Simulation summary

SevenNet-0 (machine-learned potential) predicts that intermetallic Fe₇Al in Fm3̄m, cubic (remark: doubtful: the cell is unstable against strain in DFT) has an elastic constant C11 of 157.8 GPa, an elastic constant C12 of 159.9 GPa and an elastic constant C44 of 89.52 GPa. HSE predicts that Li₂SiTeO₆ in R3, rhombohedral has an elastic constant C13 of 9.15 GPa, an elastic constant C33 of 102.0 GPa, an elastic constant C44 of 9.86 GPa and a νH of 0.305. mBEEF predicts that the rubidium praseodymium oxide RbPrO₂ in R3̄m, rhombohedral has a theoretical band gap of 0.00 eV. GGA-PBEsol predicts that CdZn4S3Te2 in Imm2 has a hole eff. mass (directional harmonic avg.) of 0.502 m_e. GGA-PBEsol predicts that ZrCo3Ge2Si2 in Pm has a density of states within about 0.2 eV of the Fermi energy of 0.687 states/eV per atom. PET-OMAD-S (machine-learned potential) predicts that CdHg₄S₂Se₃ in Imm2, orthorhombic has a formation energy of -0.27 eV/atom. HSE gives intermetallic Ta₆W₅Nb in Immm, orthorhombic ((001) in-plane biaxial strain of -1.5%) a cell volume per atom of 16.7 Å^3/atom. DFT-LDA predicts that H₈NC₃Cl in P2₁/c, monoclinic has a theoretical smallest direct gap of 5.462 eV.